First-principles data

Task: estimate the PBE+D3(BJ) result for a nanosheet of SnNbS4 in P2/m (1 layer).
Answer: average DOS within approximately ±0.2 eV of the Fermi level 0.443 states/eV per atom

Task: estimate the PBEsol result for Al3Ni2Ti(10-10) surface in P-3m1 (9.7 Å film).
Answer: E_vac − E_F 4.16 eV

Task: estimate the GFN1-xTB (tight binding) result for Ga4SbP3 in P-43m.
Answer: largest normal-mode wavenumber at the simulation cell's Brillouin-zone center 294.4 1/cm

Q: What does SevenNet-0 (machine-learned potential) give for Zn6Zr3NbHf2 in Cmm2?
A: The formation enthalpy is -0.15 eV atom⁻¹.

Q: What does revTPSS give for a neutral Al antisite on the Ga site (Al_Ga) in AlGa2ScN4 in P-42m (32-atom cell, from the pure elements) (remark: doubtful: it includes the strain energy of another functional's geometry)?
A: The formation energy E_f is -1.84 eV.

Q: What does r2SCAN give for Cl incorporated on the S sublattice (Cl_S) (next to 2 Zn) in ZnCd2MgS2O2 in Amm2 (1 in 8) (remark: doubtful: it includes the strain energy of another functional's geometry)?
A: The substitutional energy is 0.53 eV.

Q: What does MACE-MPA-0 (machine-learned potential) give for the (10-10) surface of Sn3SeTe2 in P-3m1 (3.8 Å film)?
A: The surface energy σ is 0.33 J m⁻².

Task: estimate the SevenNet-0 (machine-learned potential) result for SnSiGe2 in P-4m2.
Answer: ΔH_mix relative to SiGe (F-43m) and SnGe (F-43m) 23.55 meV atom⁻¹

Q: What does PBE+D3(BJ) give for ZrHf2Se6 in C2/m?
A: The lattice parameter a is 13.75 Å, the length of lattice vector b is 3.725 Å and the unit-cell parameter c is 8.859 Å.

Q: What does r2SCAN give for AlGaInAs3 in Pm?
A: The electron effective mass is 0.07 mₑ.

Q: What does PBEsol give for the (101) surface of Mo2Co in I4/mcm (7.4 Å film)?
A: The E_vac − E_F is 4.66 eV.

Task: estimate the WC result for Y2CaSe4 in Fd-3m.
Answer: calculated band-gap energy 2.04 eV

Task: estimate the PBEsol result for a neutral missing C atom (V_C) in CaNa4CS in P-6m2 (28-atom cell).
Answer: average outward relaxation of the first-neighbor shell around the defect 0.163 Å and displacement d_max of the most displaced host atom 0.163 Å

Q: What does LDA give for manganese monoselenide(001) surface in Fm-3m (12.8 Å film)?
A: The average DOS within approximately ±0.2 eV of the Fermi level is 0.702 states/eV per atom, the spin polarization near E_F is -38.08 % and the maximum atom-resolved spin moment is 3.756 Bohr magnetons.

Q: What does r2SCAN give for Au4Cr(110) surface in I4/m (9.3 Å film)?
A: The net magnetic moment μ is 0.83 Bohr magnetons per atom.

Task: estimate the PBEsol result for HfZr2N3 in I4/mmm.
Answer: volume 11.7 Å³/atom